Simulation summary

(101)-oriented α-cristobalite SiO2 with a single-silanol surface concentration of 4.9 × 10¹⁴ cm⁻², surface O atom (bonded to Si; accepting 2 H bonds from O; 0.4 Å below the adsorbate-free surface's top heavy atom) beside reacted 1,3-dimethylimidazol-2-ylidene (turned into C5H9N2 (with H from the slab, with no bond to the surface)), adsorbate coverage of 0.61 per nm² by PBEsol ΔSCF on r2SCAN+rVV10 geometries (remark: its lab check passed, but had no case like this; other products may be lower) → O 1s XPS peak position on a binding-energy scale zeroed at the adsorbate-free surface's vacuum level and calibrated with one measured line 535.43 eV, O 1s relative binding energy (substrate line set to zero) -2.51 eV